DFT results

Task: estimate the r²SCAN result for Zn₂Ti₂C (R3̄m, rhombohedral).
Answer: interband ε2 (3 eV) 17 and interband ε2 (5 eV) 7.4

Q: What does r²SCAN give for Cs2Mg(SeO4)2·6H2O (P21/c)?
A: The elastic constant (C11) is 36.2 GPa, the elastic constant (C12) is 16.6 GPa, the elastic constant (C13) is 21.5 GPa, the elastic constant (C22) is 40.5 GPa, the elastic constant (C23) is 14.4 GPa and the elastic constant (C33) is 40.0 GPa.

Q: What does r²SCAN give for usovite (Al₂MgCaBa₂F₁₄)?
A: The electron density of states mass is 0.52 m_e, the effective density of conduction states at 300 K is 9.5e+18 per cm³, the distance to the next conduction band is 0.63 eV, the hole mass is 11 m_e, the hole density of states mass is 11 m_e and the effective density of valence states at 300 K is 9.6e+20 per cm³.

Task: estimate the r²SCAN result for Sn₂La₂Sr (P4/mbm, tetragonal).
Answer: states at the Fermi level 0.44 per eV per atom

Task: estimate the r²SCAN result for Sc3Ir4Al (Pmmm).
Answer: resistivity times mean free path along worst axis 115 ×10⁻¹⁶ Ω m²

Q: What does r²SCAN give for Pd4Pt3 (C2/m)?
A: The colour CIELAB (L*) is 89, the colour CIELAB (a*) is 0.00, the colour CIELAB (b*) is 4 and the colour CIELAB (C*) is 4.

Q: What does HSE06 give for ZnEuFrTe₃ (Cmcm, orthorhombic)?
A: The computed band gap is 0.00 eV.

Task: estimate the r²SCAN result for TaPaIn₂O₈ (Cmmm, orthorhombic).
Answer: electron density of states mass 13 m_e, effective density of conduction states at 300 K 1.1e+21 per cm³, distance to the next conduction band 0.07 eV, hole mass 1.2 m_e, hole density of states mass 2.8 m_e and effective density of valence states at 300 K 1.2e+20 per cm³